Computed values

crystal; space group; system; theory; remark; result; measured
α-SnS; -; +2.4% biaxial strain in the (010) plane; DFT (r2SCAN); -; calculated energy gap 1.2 eV; unstrained SnS (Pnma): band gap 1.1 eV
SrPbSn2O6; R3, rhombohedral; -; DFT (PBEsol); doubtful: two programs disagree under PBEsol; calculated energy gap 2.4 eV; -
KRhS2; P-3m1, trigonal; -; PET-MAD-S 1.6 (machine-learned potential); -; min. optical phonon freq. at Γ (imag. as negative) 103.8 cm^-1; -
YRu2Sb2; I4/mmm, tetragonal; -; hybrid DFT (HSE06); -; min. optical phonon freq. at Γ (imag. as negative) 83.00 cm^-1; -
Na2PbI4; Cmmm; -; PET-OMat-S (machine-learned potential); -; min. optical phonon freq. at Γ (imag. as negative) 32.41 cm^-1; -
LaInF6; Fm-3m, cubic; +1% biaxial strain in the (001) plane; WC; -; cell volume per atom 22 Å³ per atom; -
SrAgF4; I4/mcm, tetragonal; -; DFT (PBEsol); -; ΔHf -2.5 eV/atom; -
SrPdO3; P6322; -; hybrid DFT (HSE06); -; calculated direct band gap 3.693 eV; -